Computed values

formula & symmetry & method & calculated band gap including spin-orbit coupling [eV] \\
\hline
Ra2N2I & C2/c, No. 15 & r2SCAN+rVV10 & 0.00 \\
LaUBe26 & F432 & DFT-r2SCAN & 0.00 \\